Calculated properties

formula  case  method  substitutional energy [eV]
wurtzite-stannite MgCu2SiSe4  Co_Cu, 1 in every 8 substituted  PBEsol  1.17